[r2SCAN+rVV10 with HSE06 band edges] monoclinic As2Se3, silver substituting for arsenic (Ag_As), Wyckoff site 4e with 3 Se neighbors at an average distance of 2.42 Å, chemical potentials set to those of the pure elements (remark: not checked against measurements): formation energy with Fermi level in mid gap = 1.26 eV, most stable charge with Fermi level in mid gap = 0.00 e
[rev-vdW-DF2 with HSE06 band edges] Zn3MgSe4 (P-43m), aluminum substituting for zinc (Al_Zn), ordered alloy, elemental reference states for all atomic chemical potentials (remark: not checked against measurements): formation energy with Fermi level in mid gap = -0.53 eV, most stable charge with Fermi level in mid gap = 1 e